Task: estimate the DFT (r2SCAN) result for monoclinic Zr4CS in C2/m (remark: elastically unstable).
Answer: elastic modulus c46 -19.2 GPa